Calculated properties

Ga5P2Bi3 (Imm2), -1.5% biaxial strain in the (100) plane by PBE -> calculated band gap 0.0 eV